With transition-state theory on rev-vdW-DF2//r2SCAN+rVV10, we obtain for tetrakis(ethylmethylamido)hafnium adsorbed on Si(100)-2×1 fully covered by H–Si–Si–OH dimers with the same orientation along the row (in-plane cell area 1.18 nm², pressure of the gas 10 Pa) (remark: not checked against measurements; crowded by its periodic images) a log10(equilibrium coverage) of the molecularly adsorbed species at 250 °C, as a fraction of sites and with reactions neglected of -7.9.